Calculated properties

When the (100) surface plane of HfVO4 (C2/m) (6.0 Å thin film) is calculated with PBEsol, the magnetic moment per atom is 0.17 μB/atom. We ran PBEsol on the (010) surface plane of V2Ti2O7 (C2/m) (8.6 Å thin film) and found that its magnetic moment per atom is 0.36 μB/atom. When Mn2FeGe3 (Cmmm) is calculated with PBEsol, the magnetic moment per atom is 0.88 μB/atom. We ran BLYP on the (11-20) surface plane of V2CoNi2Si4 (P3m1) (3.8 Å thin film) and found that its magnetic moment per atom is 0.55 μB/atom. We ran rMS-RPBEl on UBi2 (P4/nmm) (remark: not the ground state) and found that its magnetic moment per atom is 0.70 μB/atom. We ran r2SCAN+D3(BJ) on a sheet of WMoVSe6 (Cm) (1 layer) and found that its magnetic moment per atom is 0.11 μB/atom. When the (100) surface plane of Fe5Co3 (I4/mmm) (7.9 Å thin film) is calculated with HSE06, the magnetic moment per atom is 2.57 μB/atom. When the (110) surface plane of fluorite NpO2 (7.5 Å thin film) is calculated with PBEsol+U, the magnetic moment per atom is 1.00 μB/atom. We ran HSE06 on the (110) surface plane of FeZn (P4/mmm) (8.9 Å thin film) (remark: doubtful: the cells may be in different spin or electronic states, so their differences needn't come from the stated change) and found that its magnetic moment per atom is 1.41 μB/atom. We ran PBEsol on ZrMnCu4 (F-43m) and found that its magnetic moment per atom is 0.59 μB/atom. When the (100) surface of Cr2MnZnF8 (C2/m) (10.2 Å film) is calculated with PBEsol (remark: not the ground state), the magnetic moment per atom is 1.07 μB/atom. We ran r2SCAN on Hf2WTiO8 (Imm2) (remark: doubtful) and found that its magnetic moment per atom is 0.17 μB/atom. When the (100) surface plane of Ni5In (Cmmm) (7.3 Å thin film) is calculated with AM05, the magnetic moment per atom is 0.26 μB/atom. When double hexagonal close-packed FeH is calculated with HISS (remark: doubtful: the run may have ended in a false, metastable or unconverged electronic or spin state), the magnetic moment per atom is 1.43 μB/atom. Experiment gives FeH (ε' (double hcp), P63/mmc) a saturation moment per atom of 1.1 μB (0 K, approximate, x about 1). When the (10-10) surface plane of IrCo5 (P-62m) (15.1 Å thin film) is calculated with r2SCAN, the magnetic moment per atom is 1.68 μB/atom. When the (0001) surface plane of Fe4Co3 (R-3m) (17.0 Å thin film) is calculated with r2SCAN+rVV10, the magnetic moment per atom is 2.43 μB/atom. When the (100) surface plane of TaCo2Ni (I-4m2) (3.6 Å thin film) is calculated with PBEsol, the magnetic moment per atom is 0.26 μB/atom. We ran WC on the (100) surface plane of Co2PtNi (I4/mmm) (7.2 Å thin film) and found that its magnetic moment per atom is 1.21 μB/atom. We ran optPBE-vdW on the (11-20) surface plane of RuCo3 (P-6m2) (6.4 Å thin film) and found that its magnetic moment per atom is 1.25 μB/atom. We ran r2SCAN on Co2Pd3Ni4 (C2/m) and found that its magnetic moment per atom is 0.88 μB/atom. We ran LDA on CrAl4 (I4/m) and found that its magnetic moment per atom is 0.07 μB/atom. When a film with its surfaces parallel to the (100) planes of Fe7Ni3 (~13 Å thick ({110} of the parent cubic lattice)) is calculated with BLYP, the magnetic moment per atom is 1.97 μB/atom. We ran PBEsol on HfV2MoO6 (R3) and found that its magnetic moment per atom is 0.20 μB/atom. We ran WC on the (11-20) surface plane of Co2AgAl4 (R3m) (5.6 Å thin film) and found that its magnetic moment per atom is 0.28 μB/atom.